DFT results

* bare cubic TaN(100), distorted, surface Ta atom (bonded to 5 N, and to F of the adsorbate; 0.5 Å below the adsorbate-free surface's top heavy atom) beside reacted CH3F (split into CH3 (on Ta) and F (on Ta)), coverage 0.65 per nm²: RPBE ΔSCF on r2SCAN+rVV10 geometries (remark: its lab check passed, but had no case like this; the thin slab distorts; the surface is metastable, as it has a lower form; the slab is probably too thin, so it may be 0.4 eV off; other products may be lower) Ta 4f7/2 relative binding energy (substrate line set to zero) 0.33 eV